Simulation summary

Task: estimate the harmonic transition-state theory on RPBE//rev-vdW-DF2 result for the reaction SiN* → N* + Si* on Si-terminated TaSi2(10-12) (remark: the surface itself rearranges).
Answer: log10 of the backward rate constant in s⁻¹ (300 °C, per site at unit coverages) 5.6

Task: estimate the harmonic transition-state theory on RPBE//rev-vdW-DF2 result for the surface step MoOCl4* + SiCl3* → MoOCl3* + SiCl4* on the silicon-terminated (112) face of tetragonal MoSi2 (remark: a lower path, on which other bonds change too, may exist; a much lower path may exist; further bonds break past the saddle).
Answer: log10 of the backward rate constant in s⁻¹ (300 °C, per site at unit coverages) -3.4

Task: estimate the harmonic transition-state theory on optB88-vdW//rev-vdW-DF2 result for splitting of CCCHCHCCO* into co-products CCHCHCC* and CO* on the (111) face of molybdenum (remark: the same calculation in rev-vdW-DF2 missed its lab check on barriers; the saddle has no imaginary mode on a rigid slab; a lower minimum than the products' lies just after the saddle).
Answer: log10 of the backward rate constant in s⁻¹ (300 °C, per site at unit coverages) 10.9

Task: estimate the harmonic transition-state theory on rev-vdW-DF2 result for the reaction SiCl3OC(CH3)(CHC(CH3)(O))* → SiCl2OC(CH3)(CHC(CH3)(O))* + Cl* on Co/Si-terminated CoSi(100) (remark: this method missed its lab check on barriers).
Answer: log10 of the backward rate constant in s⁻¹ (300 °C, per site at unit coverages) -3.3 and log10 of the reaction probability per collision from the gas (300 °C) 0.0

Q: What does harmonic transition-state theory on rev-vdW-DF2 give for the reaction Al(CH3)3* + RuCl2(CO)3* → Al(CH3)3Cl* + RuCl(CO)3* on Ru(0001) (remark: this method missed its lab check on barriers; a bond is so stretched that an adsorbate may be little more than its pieces; only an estimate, as no saddle converged; further bonds break past the saddle)?
A: The log10 of the backward rate constant in s⁻¹ (300 °C, per site at unit coverages) is -1.0.

Task: estimate the harmonic transition-state theory on r2SCAN+rVV10//rev-vdW-DF2 result for the reaction C2* → 2 C* on Si-terminated C54-TiSi2(111) (remark: the same calculation in rev-vdW-DF2 missed its lab check on barriers; the surface itself rearranges).
Answer: log10 of the backward rate constant in s⁻¹ (300 °C, per site at unit coverages) -0.9

Q: What does harmonic transition-state theory on r2SCAN+rVV10//rev-vdW-DF2 give for the reaction Al(CH3CH(CH2)CH3)2* + TiCl4* → Al(CH3CH(CH2)CH3)2Cl* + TiCl3* on Al-terminated γ-TiAl(110) (remark: the same calculation in rev-vdW-DF2 missed its lab check on barriers; the energy of spin polarization is rev-vdW-DF2's; the program warned about an electronic state; the slab's lower magnetic state isn't used)?
A: The log10 of the backward rate constant in s⁻¹ (300 °C, per site at unit coverages) is 11.0.

Q: What does harmonic transition-state theory on rev-vdW-DF2 give for the reaction Rh(C2H4)2(acac)* + H* → Rh(C2H4)2* + Hacac* on Rh(211) (Hacac: acetylacetone (enol), acac: acetylacetonate) (remark: this method missed its lab check on barriers; a pose with a barely broken bond is lower; only an estimate, as no saddle converged)?
A: The log10 of the backward rate constant in s⁻¹ (300 °C, per site at unit coverages) is -7.3.

Task: estimate the harmonic transition-state theory on RPBE//rev-vdW-DF2 result for the reaction Al(CH3CH(CH2)CH3)2(CH2CHCH2)* → Al(CH3CH(CH2)CH3)2* + CH2CHCH2* on Al/Co-terminated CoAl(110) (remark: no saddle, as the path falls straight to the products).
Answer: log10 of the backward rate constant in s⁻¹ (300 °C, per site at unit coverages) 11.3 and log10 of the reaction probability per collision from the gas (300 °C) 0.0

Task: estimate the harmonic transition-state theory on r2SCAN+rVV10//rev-vdW-DF2 result for the reaction TiCl* + H* → Ti* + HCl* on Al-terminated Al3Ti(110) (remark: the same calculation in rev-vdW-DF2 missed its lab check on barriers).
Answer: log10 of the backward rate constant in s⁻¹ (300 °C, per site at unit coverages) 11.9

Task: estimate the harmonic transition-state theory on optB88-vdW//rev-vdW-DF2 result for dissociation of adsorbed CH2NH into CHNH* and H* on Al-terminated Al3Ta(110) (remark: the same calculation in rev-vdW-DF2 missed its lab check on barriers; a lower minimum than the products' lies just after the saddle).
Answer: log10 of the backward rate constant in s⁻¹ (300 °C, per site at unit coverages) 9.0

Q: What does harmonic transition-state theory on r2SCAN+rVV10//rev-vdW-DF2 give for Si2H6* + Cl* → SiH3SiH2* + HCl* on the Si-terminated IrSi(011) surface (b < a < c) (remark: the same calculation in rev-vdW-DF2 missed its lab check on barriers; an adsorbate has partly split)?
A: The log10 of the backward rate constant in s⁻¹ (300 °C, per site at unit coverages) is -4.0.

Q: What does harmonic transition-state theory on RPBE//rev-vdW-DF2 give for the reaction CuI* → Cu* + I* on Al-terminated θ-CuAl2(001) precovered with 10.9 Al per nm² (surface cell area 1.46 nm²) (remark: the saddle has no imaginary mode on a rigid slab)?
A: The log10 of the backward rate constant in s⁻¹ (300 °C, per site at unit coverages) is 7.9 and the log10 of the reaction probability per collision from the gas (300 °C) is 0.0.

Task: estimate the harmonic transition-state theory on rev-vdW-DF2 result for the reaction NiCl2* + Si* → NiCl* + SiCl* on Si-terminated NiSi2(111) (remark: this method missed its lab check on barriers; the path may rise further; the barrier may be too low, as DFT didn't follow the whole path; only an estimate, as no saddle converged).
Answer: log10 of the backward rate constant in s⁻¹ (300 °C, per site at unit coverages) 8.1

Q: What does harmonic transition-state theory on rev-vdW-DF2 give for dissociation of adsorbed CH3O into HCHO* and H* on Si-terminated NbSi2(10-12) (remark: this method missed its lab check on barriers; the surface itself rearranges)?
A: The log10 of the backward rate constant in s⁻¹ (300 °C, per site at unit coverages) is 2.2.

Q: What does harmonic transition-state theory on optB88-vdW//rev-vdW-DF2 give for the conversion of SiO* to O* + Si* on a δ-Ni2Si(100) slab terminated by its Ni layer (bulk axes b < a < c) (remark: the same calculation in rev-vdW-DF2 missed its lab check on barriers; the surface itself rearranges)?
A: The log10 of the backward rate constant in s⁻¹ (300 °C, per site at unit coverages) is 8.0.

Q: What does harmonic transition-state theory on RPBE//rev-vdW-DF2 give for the elementary step Pt(CH3)2(CO)* → Pt(CH3)2* + CO* on Si-terminated PtSi(011) (b < a < c setting) (remark: a pose with a barely broken bond is lower)?
A: The log10 of the backward rate constant in s⁻¹ (300 °C, per site at unit coverages) is 8.1.

Q: What does harmonic transition-state theory on RPBE//rev-vdW-DF2 give for the surface reaction SiH2Br_ads → SiHBr_ads + H_ads on single-crystal W(110)?
A: The log10 of the backward rate constant in s⁻¹ (300 °C, per site at unit coverages) is 8.7.

Task: estimate the harmonic transition-state theory on optB88-vdW//rev-vdW-DF2 result for the reaction Ni(CH2CHCH2)(Cp)* → Ni(cyclo[CCHCHCHCH])(CH2CHCH2)* + H* on Al/Ni-terminated NiAl(110) precovered with 12.8 Al per nm² (surface cell area 0.94 nm²) (remark: the same calculation in rev-vdW-DF2 missed its lab check on clean surfaces' barriers; the surface itself rearranges; an adsorbed state may be short-lived).
Answer: log10 of the backward rate constant in s⁻¹ (300 °C, per site at unit coverages) -7.4

Q: What does harmonic transition-state theory on RPBE//rev-vdW-DF2 give for the dissociation of Si(CH3)3(OC(CH3)(CHC(CH3)(O)))* into Si(CH3)2(OC(CH3)(CHC(CH3)(O)))* and CH3* on Ir(111)?
A: The log10 of the backward rate constant in s⁻¹ (300 °C, per site at unit coverages) is -8.8 and the log10 of the reaction probability per collision from the gas (300 °C) is -27.2.

Q: What does harmonic transition-state theory on rev-vdW-DF2 give for the dissociation step *Al(C2H5)3F → *Al(C2H5)2F + *C2H5 on the (110) facet of RhAl terminated by both Al and Rh (remark: this method missed its lab check on barriers)?
A: The log10 of the backward rate constant in s⁻¹ (300 °C, per site at unit coverages) is 6.8.

Task: estimate the harmonic transition-state theory on optB88-vdW//rev-vdW-DF2 result for Mo(HF)NF* → MoNF* + HF* on the Mo/N-terminated β-Mo2N(001) surface (remark: the same calculation in rev-vdW-DF2 missed its lab check on barriers; a lower minimum than the products' lies just after the saddle; no saddle, as the path falls straight to the products).
Answer: log10 of the backward rate constant in s⁻¹ (300 °C, per site at unit coverages) 9.4

Task: estimate the harmonic transition-state theory on RPBE//rev-vdW-DF2 result for SiH2I2_ads → SiHI2_ads + H_ads on silicon-terminated tetragonal WSi2(112).
Answer: log10 of the backward rate constant in s⁻¹ (300 °C, per site at unit coverages) -0.4 and log10 of the reaction probability per collision from the gas (300 °C) -8.3